Simulation summary

formula; space group; case; functional; remark; result
adsorbed niobium cluster of 6 atoms on clean GaAs(110); -; lowest form found, unreacted with the surface; HSE06+D3(BJ)//r²SCAN+rVV10; "the same calculation in r2SCAN+rVV10 missed its lab check; an atom lies within the surface; a larger cell may hold a lower, longer shape; rests on an intact structure that is metastable against reacting with the surface"; "island binding energy per atom with respect to well-separated adatoms (> 0 if bound) 1.08 eV; per-atom atomisation energy of the adsorbed cluster into gas-phase atoms, leaving the clean slab 5.51 eV; dissociation energy into adsorbed 4-atom and 2-atom clusters 2.30 eV"
HfZrO4; Pc; F_O–Ta_Hf complex, polar orthorhombic phase, Hf and Zr in alternate (001) planes, charge -1, spin 1/2, on the O site with 2 Hf and 2 Zr at a mean 2.19 Å, about C1 symmetry, nucleus: Ta with 6 O at 1.99 to 2.42 Å and 1 Zr at 2.91 Å, part of the defect and with the most spin; DFT-HSE06; this charge is never the stable one; "local spin population from Voronoi analysis 0.582 electrons; local s-channel spin population (PAW-sphere projection) 0.107 electrons; local p-channel spin population (PAW-sphere projection) 0.001 electrons; d-orbital spin population in the atom's PAW sphere 0.523 electrons; f-orbital spin population in the atom's PAW sphere 0.001 electrons"
diamond cubic Si; -; As_Si–Si_i complex, net spin 1 μB at charge +2 and 0 μB at charge +1, in a metastable form at charge +1; DD-r²SCAN; "one charge is never the lowest (negative U); it has rearranged away from the named sites; the pair isn't bound at some charges; such barriers missed their lab check, and real ones can be far lower"; "activation barrier for capture of an electron at charge +2, Marcus model 0.31 eV; Marcus hole-capture barrier, q = +1 0.01 eV"
tungsten substituting for silicon at the (211) twin boundary in C11b MoSi2; -; one solute atom per 0.85 nm²; DFT-PBEsol; not checked against measurements; Rice-Wang change in work of separation per solute atom, solute left in its as-cleaved position (negative if embrittling) 0.85 eV
bare (001) surface of the monoclinic polymorph of HfO2; -; ordered monolayer of the thiol C11H25NS (R-SH → RS* + H*, R = 11-aminoundecyl, H* on a surface anion), 3.79 molecules per nm², 1 per cell; r²SCAN+rVV10 on rev-vdW-DF2 geometries; "not checked against measurements; the surface may rebuild to a lower form"; ΔE_rxn per molecule (vs uncoated surface + gas, negative if favourable) -2.79 eV
out-diffusion of P at Si-terminated C49-TiSi2(021); -; axes a < c < b, 1.2 P atoms/nm², from its most stable site 2.37 to 4.73 Å deep to that up to 2.37 Å deep; r²SCAN+rVV10 on rescaled rev-vdW-DF2 geometries; "not checked against measurements; the real surface would probably be partly covered by its own adatoms; metastable, as a structure with a displaced host atom lies over 1 eV lower; a lower minimum on the inner side makes the barrier from there higher; the saddle leads to a state with a displaced host atom; not the effective barrier, as the route passes a lower minimum that would trap the atom"; E_TS − E_IS without zero-point energy 0.06 eV
bare Ru(0001); -; C atom (bonded to O and Co, and to 2 Ru of the surface) of intact adsorbed Co(CO)3(NO), coverage 0.99 per nm²; r²SCAN on r²SCAN+rVV10 geometries; partly dissociated, with a bond stretched by over 18%; "Bader effective charge of carbon in the ground state 0.60 e; Bader atomic charge q(C) in the core-hole final state, hole charge counted -0.10 e; Bader electrons gained by the adsorbate upon core-hole creation (overestimates the charge transfer) 1.05"
α-quartz SiO2; P3221; Ga_Si–Sn_Si complex, charge 0, spin 1/2, about C1 symmetry; DD-PBE0 on HSE06 geometries; -; "total net spin on gallium atoms -0.01 electrons; total net spin on oxygen atoms 1.02 electrons; total net spin on silicon atoms 0.00 electrons; total net spin on tin atoms -0.01 electrons"
HfI4* dissociation to HfI3* + I* over Si-terminated HfSi(210) (lattice constants b < c < a); -; -; optB88-vdW//rev-vdW-DF2; the same calculation in rev-vdW-DF2 missed its lab check; "transition-state energy relative to the adsorbed reactant 0.19 eV; energy of the activated complex relative to the reactant in the gas phase -3.20 eV"
amorphous 1:4:1 indium-gallium-zinc oxide; -; "O atom (bonded to 1 In, 1 Ga and 1 Zn; 3.41 Å from the defect) at an O vacancy holding one H (charge +1; as H on metal; the missing O was bonded to 1 In, 1 Ga and 1 Zn; nearest metals Ga at 2.1 Å, Zn at 2.1 Å, In at 2.7 Å, Ga at 2.7 Å and Zn at 3.1 Å)"; DFT-r2SCAN; "such values missed their lab check; a learned potential made the glass"; "nuclear quadrupole coupling constant C_Q of ¹⁷O 4.45 MHz; quadrupolar asymmetry parameter η_Q 0.51"
the gas-phase ligand exchange SiHI2CH3 + Al(CH3)3 → SiI2(CH3)2 + AlH(CH3)2; -; -; ωB97M-V//ωB97X-D3(BJ); not checked against measurements; "ΔH_r(T = 298 K) -13.3 kJ/mol; Gibbs free energy change for the reaction at 100 °C and 1 bar -10.9 kJ/mol; Gibbs free energy change for the reaction at 200 °C and 1 bar -10.7 kJ/mol; Gibbs free energy change for the reaction at 300 °C and 1 bar -10.5 kJ/mol; Gibbs free energy change for the reaction at 400 °C and 1 bar -10.3 kJ/mol"
β-Si3N4(0001) covered with NH2 (6.0 nm⁻²) and NH (6.0 nm⁻²); -; gain peak (mostly the N-H stretch of hydrogen-bonded NH bonded to two Si) in the infrared difference spectrum (after less before, reacting groups only, field normal to the surface, 20 cm-1 line width) of the step Ru(chd)(CO)3 → Ru(chd)(CO)2* + CO (chd = 1,3-cyclohexadiene), 1.5 nm² cell; r²SCAN+rVV10; "not checked against measurements; the product may have lower forms"; increase in infrared intensity per cell (equivalent single line of the same height) 9.4 km/mol